formula, space group, method, result
BaCd2Pb3S6, C2/m, DFT-PBEsol, bulk modulus 59 GPa
Fe3GaSi2, P4/mmm, HISS, density of states within about 0.4 eV of the Fermi level 0.154 states/eV per atom